Calculated properties

## hydroxylated (101) surface of α-cristobalite SiO₂, 4.9 OH nm⁻², all single silanols, reaction O-Co(C5H5)* + H2O2 → O-Co(OOH)* + CpH (co-reactant's ligand exchange; following O-H* + CoCp2 → O-Co(C5H5)* + CpH; the grafted Co is bonded to one O and one OH of the surface), 1.63 nm² simulation cell
transition-state theory on r²SCAN+rVV10 results
remark: this method missed its lab check on barriers; a lower path may exist; a spin crossing wasn't calculated; the products lie above the transition state; the reference surface isn't in its lowest form; the reference surface relaxed to a lower form; the surface rearranged as it relaxed
log10 of the reaction rate per free site in s⁻¹ from the gas at 1 Torr and 100 °C: 3.6
log10 of the reaction rate per free site in s⁻¹ from the gas at 1 Torr and 200 °C: 3.1
log10 of the reaction rate per free site in s⁻¹ from the gas at 1 Torr and 300 °C: 2.8
log10 of the reaction rate per free site in s⁻¹ from the gas at 1 Torr and 400 °C: 2.6
log10 k (s⁻¹) for barrier crossing from the adsorbed state, 100 °C: 3.7
log10 k (s⁻¹) for barrier crossing from the adsorbed state, 200 °C: 5.8

## sphalerite zinc telluride, iron atom occupying a zinc lattice site, M_tot = 4 μ_B at q = 0, M_tot = 3 μ_B at q = -1
HSE06 results
remark: such values missed their lab check
relaxation energy in charge state 0, from the equilibrium geometry of charge state -1: 0.14 eV
Huang–Rhys factor in charge state 0, starting from the geometry of charge state -1: 8.3
effective phonon energy ħΩ in charge state 0, along the 0/-1 configuration coordinate: 15 meV
relaxation energy in charge state -1, from the equilibrium geometry of charge state 0: 0.14 eV
Huang–Rhys factor in charge state -1, starting from the geometry of charge state 0: 8.1
effective phonon energy ħΩ in charge state -1, along the 0/-1 configuration coordinate: 16 meV

## monoclinic zirconia, gold atom occupying a zirconium lattice site, in the q = -1 charge state
r²SCAN results
mean Bader charge on the 2 O atoms in the lower-valued of 2 groups at 2.0 Å from the defect centre: -1.18 e
O Bader charge averaged over 2 atoms of the type with the higher signed value among 2 types 2.0 Å from the defect center: -1.12 e
Bader charge on a single O atom at 2.9 Å from the defect centre: -1.23 e
mean Bader charge on 3 O atoms at 3.0 Å from the defect centre: -1.30 e
Bader charge on a single Zr atom at 3.0 Å from the defect centre: 2.65 e
Bader charge on a single O atom at 3.1 Å from the defect centre: -1.30 e

## amorphous indium zinc oxide with an atomic In:Zn ratio of 2:1, In atom (bonded to 5 O at 2.11 to 2.23 Å), quenched sample no. 3, free of defects
HSE06 on r²SCAN geometries results
remark: such values missed their lab check, which had only other elements; a learned potential made the glass
¹¹⁵In quadrupolar coupling constant C_Q: 278 MHz

## MgO (magnesium oxide) (Fm3̄m, #225), complex formed by a lithium atom occupying a magnesium lattice site and a boron atom occupying a magnesium lattice site, in the q = 0 charge state
r²SCAN results
remark: such values missed their lab check, which had only other elements
initial-state Mg 2p core-level shift (CLS) in binding energy vs. pristine bulk, mean over 2 atoms 2.5 Å from the defect centre: 0.37 eV
Mg 2p binding energy shift relative to defect-free bulk in the initial-state approximation (single atom 3.2 Å from the defect centre): 0.39 eV
Mg 2p binding energy shift relative to defect-free bulk in the initial-state approximation (single atom 3.4 Å from the defect centre): -0.04 eV
initial-state Mg 2p core-level shift (CLS) in binding energy vs. pristine bulk, mean over 2 atoms 3.7 Å from the defect centre: -0.10 eV
Mg 2p binding energy shift relative to defect-free bulk in the initial-state approximation (single atom 3.9 Å from the defect centre): -0.04 eV
Mg 2p binding energy shift relative to defect-free bulk in the initial-state approximation (single atom 4.5 Å from the defect centre): 0.47 eV

## grain boundary diffusion of Pb along the Σ5 (310)[001] symmetric tilt grain boundary in fcc Rh
r²SCAN results
remark: this method missed its lab check; may depend on the cell's width
diffusion barrier of the Pb interstitial or interstitialcy along [13̄0]: 1.45 eV

## Ga dangling bond (backed by two As and one O) with Si in place of the Ga near the interface of Al2O3 on cation-terminated In0.5Ga0.5As(001), 0.3 Å deep in In₀.₅Ga₀.₅As, measured from interface 2, its cation-terminated (001) bottom face adjoining Al₂O₃
HSE06 results
remark: one site in one model
total spin moment in charge state +2: 0.00 Bohr magnetons
shortest bond length of the Si atom, to O, charge state +2: 1.583 Å
IAO charge of the Si atom, charge state +2: 0.96 e

## Mg₃CdTe₄ (magnesium cadmium telluride) (P4̄3m, #215), chromium atom occupying a magnesium lattice site, ordered alloy
r²SCAN+rVV10 with HSE06 band edges results
remark: this method missed its lab check on levels
zero-phonon line (ZPL) for hole capture at q = -1: 1.88 eV
Franck–Condon shift for hole capture at charge -1: 0.21 eV
avg. phonon energy (h⁺ capture at q = -1): 22 meV
lower limit of the Huang-Rhys parameter for hole capture at q = -1: 9.6
ΔEb (classical, nonradiative hole capture, q = -1): 3.31 eV
300 K emission peak width (FWHM) for capture of a VBM hole by the -1 charge state: 0.25 eV

## e + Ru(CO)₄(pyridine) → Ru(CO)₄⁻ + pyridine (dissociative attachment, gas phase), py: pyridine
PBE0-D3(BJ)//ωB97X-D3(BJ) results
remark: not checked against measurements
thermochemical threshold at 0 K: -0.87 eV

## ceria (CeO₂) (Fm3̄m, #225), lithium atom occupying a cerium lattice site
DD-RSH-CAM results
remark: r2SCAN misplaces the host's 4f levels
transition level ε(+/0) measured from the VBM: 1.39 eV
transition level ε(+/0) measured down from the CBM: 3.75 eV
transition level ε(0/3-) measured from the VBM: 2.17 eV
transition level ε(0/3-) measured down from the CBM: 2.97 eV

## 4H-silicon carbide, complex formed by a carbon-site vacancy and a phosphorus atom occupying a carbon lattice site, on a hexagonal C lattice site and a quasi-cubic C lattice site, respectively, total spin moment 0 μB in the +1 charge state and 1 μB in the 0 charge state
r²SCAN results
remark: one charge is never the lowest (negative U); this method missed its lab check
transition level ε(+/0) measured from the VBM: 1.81 eV
transition level ε(+/0) measured down from the CBM: 0.80 eV

## gaseous RuHF2, name: difluorohydridoruthenium
binary-encounter-Bethe (BEB) theory on G0W0 levels//ωB97X-D3(BJ) results
remark: not checked against measurements
⟨σ_ion v⟩ for Maxwellian electrons at kT_e = 2 eV: 1e-16 m³/s
⟨σ_ion v⟩ for Maxwellian electrons at kT_e = 3 eV: 1e-15 m³/s
⟨σ_ion v⟩ for Maxwellian electrons at kT_e = 5 eV: 8e-15 m³/s
⟨σ_ion v⟩ for Maxwellian electrons at kT_e = 10 eV: 4.7e-14 m³/s

## amorphous indium gallium oxide with an atomic In:Ga ratio of 1:2, Ga atom (bonded to 4 O; to 5 O without the defect; 3.92 Å from the defect) at an O vacancy (charge 0; the missing O was bonded to 2 In and 1 Ga; nearest metals Ga at 1.4 Å, In at 2.1 Å, In at 2.5 Å, Ga at 2.9 Å and Ga at 3.3 Å)
r²SCAN results
remark: such values missed their lab check; a learned potential made the glass; the sign means little, as η is near 1
⁷¹Ga quadrupole coupling constant (C_Q): -23.0 MHz
electric field gradient asymmetry parameter: 0.94

## a-HfO₂ on a-InGa₃Zn₂O₈, O atom (bonded to 1 H at 1.00 Å and 3 Hf at 2.17 to 2.31 Å; bonded to the added H; 3.3 Å into the amorphous HfO2 from the interface) at an O vacancy with added 2 H (charge +4; 1.0 Å into the amorphous HfO2 from the interface) in a stack
HSE06 ΔSCF results
remark: atoms' shifts narrowly missed their lab check; one small model of the interface; includes a wider rearrangement of the stack; the passivant doesn't stay bonded at the defect
EB(O 1s, with defect) − EB(O 1s, same atom without defect): 1.93 eV

## the intermediate in the aqueous oxidation of the Ge-Se bond of GeH2(OH)-SeGeH3 (a cluster model of GeSe) by Br2, 3 further explicit waters, etchant at 1 mol/L, multistep oxidation; at this point: with the bond whole
B3LYP-D4/C-PCM results
length of the Ge–Se bond to the leaving group: 2.466 Å

## gaseous Co(acac)(OOH), acac: acetylacetonate
ωB97M-V//ωB97X-D3(BJ) results
spin multiplicity of the ground state: 4

## N(CH₃)₂ adsorbates on θ-CuAl₂(101) with Al/Cu termination, periodic surface cell of 1.41 square nanometres
rev-vdW-DF2 results
eΦ at an adsorbate coverage of 0.7 per nm²: 4.26 eV
average QTAIM (Bader) charge per adsorbate at 0.7 nm⁻²: -0.71 e
eΦ at an adsorbate coverage of 1.4 per nm²: 3.97 eV
average QTAIM (Bader) charge per adsorbate at 1.4 nm⁻²: -0.72 e
eΦ at an adsorbate coverage of 2.1 per nm²: 3.73 eV
average QTAIM (Bader) charge per adsorbate at 2.1 nm⁻²: -0.73 e

## the reaction N2H4* → NH2NH* + H* on Mo(321) precovered with 1.2 PhEt per nm², 1.67 nm² cell, PhEt: ethylbenzene
optB88-vdW//rev-vdW-DF2 results
remark: the same calculation in rev-vdW-DF2 missed its lab check on clean surfaces' barriers
ETS − EIS, with the adsorbed reactant as initial state: 0.60 eV
activation barrier for the back reaction starting from separately adsorbed products: 1.80 eV

## the aqueous cleavage of the Si-Ge bond of Si(OH)3-GeH3 (a cluster model of SiGe) by acid hydrolysis with H3O⁺, 3 further explicit waters, etchant at 1 mol/L, associative path
LC-ωPBE-D3(BJ)/SMD//B3LYP-D4 results
remark: this method missed its lab check; probably too high, as the hydronium must stay beside the bond
Gibbs free energy of the reactant complex relative to the separated reactants at 25 °C: 30.6 kJ/mol
activation free energy from the separated reactants to the first transition state (Si–O bond formation) at 25 °C: 84.4 kJ/mol
G_rel of the 1st intermediate (adduct, T = 25 °C, referenced to separated reactants): 82.5 kJ/mol
free-energy change from the separated reactants to the second transition state (Si–Ge bond scission accompanied by hydrogen transfer) at 25 °C: 141.4 kJ/mol
relative Gibbs energy ΔG of INT2 (bond cleaved, incoming group bound to the central atom, 25 °C, separated reactants as zero): 127.9 kJ/mol
Gibbs free energy of the product complex relative to the separated reactants at 25 °C: -43.4 kJ/mol

## Pt₂Si (diplatinum silicide) (I4/mmm, #139), free-standing 2.96 nm thick (101) film, 27-atomic-layer slab, both surfaces Pt-terminated, unrelaxed spacing of 0.82 Å to the subsurface Si layer, T = 300 K, transport along [11̄1̄]
r²SCAN results
remark: not checked against measurements
width-normalized ballistic conductance at ΔEF = -0.2 eV: 17.9 G₀/nm
width-normalized ballistic conductance at ΔEF = -0.1 eV: 17.7 G₀/nm
width-normalized ballistic conductance at ΔEF = +0.1 eV: 18.2 G₀/nm
width-normalized ballistic conductance at ΔEF = +0.2 eV: 18.6 G₀/nm

## otherwise clean germanium (001)-(2×1) surface, reaction CH3* → CH2* + H* (decomposition of an adsorbed fragment; the group's H moves to a surface Ge atom that is bonded to its site, and its C atom bonds to a surface Ge atom that is bonded to its site) at neighbouring atoms of two dimers in one row (Ge-CH3 and Ge-H), 2.56 nm² simulation cell
RPBE//r²SCAN+rVV10 results
remark: r2SCAN+rVV10 missed its lab check on barriers
reaction barrier: 1.95 eV
reverse activation barrier Ea(rev): 1.19 eV

## TiSi₂ (titanium disilicide) (Cmcm, #63), vacancy-mediated silver diffusion, Ti-site substitution plus Ti vacancy, a < c < b cell convention
r²SCAN results
remark: this method missed its lab check; an upper bound
extrinsic diffusion activation energy (fixed vacancy concentration): 4.18 eV

## bulk BAs (F-43m) in which Be substitutes for 3.12% of the B (N_Be = 1.1×10²¹ cm⁻³), periodic dopants in charge state q = 0, undoped lattice parameters from r2SCAN, w/o SOC
HSE06 on r²SCAN geometries results
remark: not checked against measurements
Fermi level position below the valence band maximum of the undoped host at the same hole concentration with a jellium background: 0.392 eV

## wurtzite gallium nitride (P6₃mc, #186), complex formed by a manganese atom occupying a gallium lattice site and a fluorine atom occupying a nitrogen lattice site, M_tot = 4 μ_B at q = +2, M_tot = 5 μ_B at q = +1
HSE06 results
transition level ε(2+/+) measured from the VBM: 0.72 eV
transition level ε(2+/+) measured down from the CBM: 2.50 eV